When cubic perovskite cesium lead bromide (at p = 0.5 GPa) is calculated with PBE, the mean electron mass is 0.22 electron masses.
When manganese iodide (space group C2/m) (uniaxial [010] strain of +3.6%, laterally clamped) is calculated with rev-vdW-DF2 (remark: doubtful), the mean electron mass is 1.55 electron masses.